Calculated properties

With r²SCAN, we obtain for AuAg2TlF8 (P-1, no. 2) a principal component of the electric field gradient at the thallium site of 31.2 ×10²¹ V/m², a η of the EFG at Tl of 0.68, a principal component of the electric field gradient at the silver site of 2.94 ×10²¹ V/m² and a η of the EFG at Ag of 0.72.